Calculations on Ni2TlS2 [I4/mmm, No. 139] with SCAN yield an electronic DOS in a window of about ±0.2 eV centered on the Fermi energy of 0.860 states/eV per atom. Calculations on TaNbMoP3 [P-6, No. 174] with DFT-PBE yield a volume per atom of 15.5 A^3/atom. With PET-OMAD-S (machine-learned potential), we obtain for CaMg2SbAs [P-3m1, No. 164] (2/2 SL) a formation enthalpy of -0.82 eV/atom. With PBEsol on HSE06 bands + SOC, we obtain for SrGaGeH [P3m1, No. 156] (+1.5% (0001) biaxial strain) a one-third of the trace of the electron mobility tensor at 300 K of 205.3 cm² V⁻¹ s⁻¹, an average in-plane electron mobility at 300 K (strain plane) of 281.7 cm² V⁻¹ s⁻¹, an electron mobility μ_⊥ (perpendicular to the strained plane, T = 300 K) of 52.45 cm² V⁻¹ s⁻¹, a directionally averaged hole mobility at 300 K of 395.9 cm² V⁻¹ s⁻¹, a μ_p (∥ strained plane, avg., 300 K) of 439.7 cm² V⁻¹ s⁻¹ and a component of the hole mobility tensor normal to the strained plane at 300 K of 308.3 cm² V⁻¹ s⁻¹. With DFT-PBEsol, we obtain for Na2ClF [P4/mmm, No. 123] (remark: doubtful: the cell and its end members may not have kept one structure) a mixing energy relative to NaCl and NaF in the Fm-3m structure of 127.8 meV per atom. With DFT-PBEsol, we obtain for HfSiC2 [P3m1] (+1.6% biaxial strain in the (0001) plane, other dimensions held) an effective mass of electrons of 0.34 m_e. With PW91, we obtain for KF [Fm-3m, No. 225] (-1.5% (001) biaxial strain) a calculated energy band gap of 6.16 eV. In experiments on unstrained KF (Fm-3m), the band gap is 10.8 eV. With DFT-PBEsol, we obtain for AlInN2 [R-3m] (remark: without LO-TO splitting) a top zone-centre optical mode of 607 cm⁻¹.